Computed values

Within r2SCAN+rVV10, the reaction Ru(chd)(CO)3 → Ru(chd)(CO)2* + CO (Ru(chd)(CO)3 = tricarbonyl(1,3-cyclohexadiene)ruthenium) on methylated a-SiO₂ slab modeling SiOCH, bearing 2.8 Si-CH₃ groups and 1.4 OH groups per nm² (lateral cell area: 1.45 nm²) (remark: one patch of a glass that a learned potential made; the slab may have a lower form) is found to have a Ru-O distance at the transition state (a bond that the reaction forms) of 2.67 Å, a Ru-C distance at the transition state (a bond that the reaction breaks) of 2.53 Å, a lower bound on the transition state's imaginary frequency of 86 cm-1 and a zero-point correction to the transition-state energy (relative to the separated reactants) of -0.02 eV. Within RPBE + transition-state theory with r2SCAN vibrations, TiSi₂ [Cmcm, No. 63] (exactly stoichiometric) (remark: the same calculation in r2SCAN missed its lab check on diffusion in compounds; leaves out a mechanism that could be faster; a lower path may exist) is found to have a Arrhenius activation energy at 300 °C of the net-transport (not tracer) diffusivity of whole formula units (along a) of 3.79 eV, a log10 of the net-transport (not tracer) diffusivity of whole formula units in cm²/s at 100 °C (along a) of -50.1, a log10 of the net-transport (not tracer) diffusivity of whole formula units in cm²/s at 300 °C (along a) of -32.2 and a log10 of the net-transport (not tracer) diffusivity of whole formula units in cm²/s at 400 °C (along a) of -27.3. Within r2SCAN+rVV10, the etch step (*Si)SiCl3 → *SiCl + SiCl2(g) (SiCl2 leaving; once the site has reacted with 2 Cl2) on Cl-terminated Si(100)-(2×1), one Cl per dimer atom (lateral cell area of 1.18 nm²) (remark: not checked against measurements; includes the strain of a crowded layer) is found to have a reaction energy (to the adsorbed products, before desorption) of 0.65 eV. The reaction Ge-S + H2O → Ge-OH + H-S of one molecule with one Ge-S bond in amorphous GeS₂ network (3-bond average, typical sites) was studied in r2SCAN+rVV10 (remark: barely checked against measurements; a learned potential made the glass; probably about 0.2 eV too low, to judge by coupled cluster on molecules; a higher saddle may lie on the way; at some sites a higher saddle may lie on the way), where its transition-state energy (relative to the free gas and the empty glass) equals 0.74 eV. the aqueous equilibrium [Al(H2O)6]³⁺ + C5HF6O2⁻ ⇌ [Al(C5HF6O2)(H2O)4]²⁺ + 2 H2O (ligand, in any protonation state: hexafluoroacetylacetonate) was studied in LC-ωPBE-D3(BJ)/SMD//B3LYP-D4 with no outer waters (remark: the same calculation in ωB97M-V/SMD missed its lab check; the method's mean absolute error on like measurements is 8.8 log units), where its log10 of the binding constant at 25 °C equals 10.5. The band of the skeletal bend at Hf bonded to seven O (mixed with the symmetric Hf-O stretch of OH bonded to two Hf; skeletal bend at Hf bonded to two Cl and four O; 2 modes per cell) at the reacting site after the step O-HfCl3* + H2O → O-HfCl2(OH)* + HCl (earlier: HfCl4 binds at O-H and loses Cl as HCl) on hydroxylated monoclinic HfO₂(-111) with terminal and bridging OH densities of 2.3 and 2.3 nm⁻² respectively (lateral cell size 1.3 nm²) was studied in r2SCAN+rVV10 (remark: the product may have lower forms; less sure, as it couples to atoms that were held), where its share of the named motion in the band equals 40 %. A N-on-Al antisite defect in AlN (charge -1, spin 1/2, about Cs symmetry, nucleus: N with 4 Al at 1.80 to 2.22 Å, 2.7 Å from the atom with the most spin) was studied in r2SCAN on HSE06 geometries (remark: in a test radical the isotropic part was over 25% off the all-electron value), where its isotropic ¹⁴N hyperfine coupling a equals 3.37 MHz and its axial ¹⁴N hyperfine coupling b (A∥ = a + 2b) equals 1.77 MHz. Within DFT-LDA, wurtzite-structure GaN containing 16.7 at.% calcium and 8.33 at.% tantalum relative to total cations (zero stress, one Ga₃₆Ca₈Ta₄N₄₈ SQS supercell, coherent switching path through the planar layered-hexagonal structure) (remark: the same calculation in r2SCAN+rVV10 missed its lab check; real films switch at far lower fields) is found to have an intrinsic coercive field from the path's steepest slope (forward) of 31.6 MV/cm and an intrinsic coercive field from the path's steepest slope (backward) of 28.6 MV/cm.